First-principles data

loss of one F atom from adsorbed SiF3 to the Pt(111) surface, leaving SiF2* and F* by RPBE//rev-vdW-DF2 → activation barrier relative to the adsorbed reactant 1.87 eV
CH3F/Rh(100) adsorption system by rev-vdW-DF2 (remark: this method missed its lab check on binding energies) → ΔG_ads (harmonic approximation, 200 °C, 10 Pa) 0.74 eV, ΔG_ads (harmonic approximation, 300 °C, 10 Pa) 0.93 eV, ΔG_ads (harmonic approximation, 400 °C, 10 Pa) 1.12 eV